Sr2AgGeSi2 (space group Fmmm), neutral Sr vacancy (next to 2 Ag, 2 Ge and 8 Si), 24-atom cell by LDA => density of states within about 0.4 eV of the Fermi level 0.332 states/eV per atom
Rb2K4Tl2SeCl7 (space group P1), two solute atoms far from each other by r2SCAN => theoretical widest gap near the Fermi level 2.322 eV, theoretical gap between filled and empty levels 2.322 eV